Calculated properties

TPSS gives cubic Ga$_7$Pd [Fm$\bar{3}$m] a formation energy from the elements of -0.1 eV/atom.
rev-vdW-DF2 predicts that NaScIn2Cl6 [R3] (remark: doubtful) has a formation energy from the elements of -1.7 eV/atom.
MACE-MPA-0 (machine-learned potential) gives tetragonal Ba$_5$OSb$_2$Te [P4/mmm] a formation energy from the elements of -1.6 eV/atom.
HSE06 gives H4ZnO2Br2 [C2/m] a formation energy from the elements of -1.1 eV/atom. In experiments on H4ZnO2Br2 (phase not stated), the formation enthalpy is -220.9 kcal/mol, or -1.064 eV/atom (298 K).
PBEsol predicts that orthorhombic AsMgSb [I2$_1$2$_1$2$_1$] has a formation energy from the elements of -0.2 eV/atom.
BEEF-vdW predicts that monoclinic BrS$_4$Sb$_2$Sc [C2/m] has a formation energy from the elements of -0.9 eV/atom.
r2SCAN+SOC gives Cu5Ge [R32] a formation energy from the elements of 0.0 eV/atom.
PBEsol predicts that cubic InRh$_2$Zn [Fm$\bar{3}$m] has a formation energy from the elements of -0.4 eV/atom.
PET-OMAD-S (machine-learned potential) gives Ca2MgTe3 [Cmcm] a formation energy from the elements of -1.3 eV/atom.
PET-OMAD-S (machine-learned potential) predicts that rhombohedral CsSScSe [R3m] has a formation energy from the elements of -1.7 eV/atom.
HSE06 gives tetragonal Cr$_5$Ga$_2$Zr [P$\bar{4}$m2] a formation energy from the elements of 0.8 eV/atom.
MS0 predicts that tetragonal ordered AlAs$_{0.4}$Sb$_{0.6}$ [I$\bar{4}$m2] has a formation energy from the elements of -0.4 eV/atom.
r2SCAN-L predicts that rhombohedral B$_2$W [R$\bar{3}$m] has a formation energy from the elements of -0.3 eV/atom.
PET-MAD-S 1.6 (machine-learned potential) predicts that tetragonal ordered In$_{0.5}$Al$_{0.5}$Ge [P4/mmm] has a formation energy from the elements of 0.3 eV/atom.
MACE-MPA-0 (machine-learned potential) predicts that monoclinic S$_3$SeSnZr [Cm] (remark: doubtful: it includes the strain energy of another functional's geometry) has a formation energy from the elements of -0.9 eV/atom.
PBEsol+D3 predicts that tetragonal Rb$_2$S$_4$SnSr [I$\bar{4}$2m] has a formation energy from the elements of -1.4 eV/atom.
LDA predicts that cubic Nb$_3$Se [Pm$\bar{3}$n] has a formation energy from the elements of -0.3 eV/atom.
LDA predicts that rhombohedral Ba$_3$O$_4$Zn [R$\bar{3}$c] (remark: doubtful: it includes the strain energy of another functional's geometry) has a formation energy from the elements of -2.5 eV/atom.
r2SCAN+rVV10 gives BaTi2O5 [C2] a formation energy from the elements of -3.5 eV/atom.
RPA@r2SCAN gives hexagonal KLaO$_2$ [P6$_3$/mmc] a formation energy from the elements of -2.8 eV/atom.
HSE06 gives tetragonal AgMg$_6$Sn [P4/mmm] a formation energy from the elements of -0.1 eV/atom.
PET-MAD-S 1.6 (machine-learned potential) gives hexagonal AgIn$_3$IrTi$_3$ [P$\bar{6}$] a formation energy from the elements of -0.4 eV/atom.
PBEsol predicts that triclinic AlSeTe$_3$TlZn [P1] has a formation energy from the elements of -0.3 eV/atom.
PET-OMat-S (machine-learned potential) gives Ni3Sn-type MoRh$_3$ a formation energy from the elements of -0.3 eV/atom.
PBEsol gives TiNbSi4 [P-1] a formation energy from the elements of -0.6 eV/atom.
optB88-vdW predicts that zircon-type LuVO4 [I41/amd] (remark: doubtful: it includes the strain energy of another functional's geometry) has a formation energy from the elements of -3.3 eV/atom.
r2SCAN+D3(BJ) gives rhombohedral SeTe$_5$Ti$_3$ [R3] a formation energy from the elements of -0.9 eV/atom.
PBEsol predicts that tetragonal MoO$_6$TaV [P4$_2$nm] (remark: not the ground state) has a formation energy from the elements of -2.4 eV/atom.
HSE06 gives hexagonal AlMg$_2$Pt [P6$_3$/mmc] a formation energy from the elements of -0.8 eV/atom.
MS-B86bl predicts that RbZnSbCl6 [P312] has a formation energy from the elements of -1.1 eV/atom.
HSE06 gives Zr3N2 [R-3c] a formation energy from the elements of -1.5 eV/atom.
HSE06 predicts that Pd2AgGa2 [P-3m1] has a formation energy from the elements of -0.5 eV/atom.